First-principles data

Q: What does r²SCAN give for tetragonal titanium orthosilicate (I41/a)?
A: The ρ is 4.373 g/cm^3, the average nearest-neighbor distance is 1.706 angstrom, the unit-cell parameter a is 4.560 angstrom, the c-axis lattice parameter is 10.22 angstrom and the ⟨d⟩ from the Ti site to its 8 NNs is 2.102 angstrom.

Q: What does GGA-PBEsol give for Co4Ni5 (I4/mmm)?
A: The ρ is 9.409 g/cm^3, the average nearest-neighbor distance is 2.433 angstrom, the unit-cell parameter a is 7.333 angstrom, the c-axis lattice parameter is 3.473 angstrom and the ⟨d⟩ from the Ni site to its 12 NNs is 2.450 angstrom.